Computed values

Calculations on a (10-10)-oriented surface of Ta-Ir-Al compound Ta2IrAl3 (space group P63/mmc, No. 194) (13.3 Å slab) with r2SCAN+D3(BJ)-ATM+SOC yield a computed VBM–CBM gap of 0.00 eV.
Calculations on a Pd dopant on a Sc site in thortveitite-type O7Sc2Si2 (doped with 25% palladium) with r²SCAN yield a computed largest eigenvalue gap in the neighborhood of the Fermi level of 2.341 eV and a computed HOMO-LUMO energy gap ΔEHL of 0.528 eV.
Calculations on a P dopant on an O site (site 3 of 3) in BK2LiO3 (space group P1, No. 1) (on 1 of 18 sublattice sites) with BLYP yield a net spin magnetic moment per cell of 1.001 μ_B and a maximum local spin moment of 0.326 μ_B.
With MVS, we obtain for the V-Pd compound V4Pd5 (space group I4/mmm, No. 139) a density of states N(E) averaged over approximately EF ± 0.2 eV of 0.992 states/eV per atom.
With r2SCAN+rVV10, we obtain for NiSe6F2 (space group C2/m) (remark: doubtful: it includes the strain energy of another functional's geometry) a ΔEf of -0.56 eV/atom.
Calculations on an Al dopant on a Ni site (site 1 of 2) in Zr2Ni2P3 (zirconium nickel phosphide) (space group P-1, No. 2) (on 1 of 8 sublattice sites) with r²SCAN yield a density of states N(E) averaged over approximately EF ± 0.4 eV of 0.379 states/eV per atom.
With PET-OMAD-S (machine-learned potential), we obtain for a Hf dopant on a Zr site in Zr-Pd-Al compound Zr2Pd9Al (space group P4/mmm, No. 123) (on 1 of 4 sublattice sites) an energy of substitution of -0.15 eV.
With r²SCAN, we obtain for the (110) surface of Hf4RuZn3 (space group P4/mmm) (6.9 Å film) a surface energy γ of 1.95 J m⁻².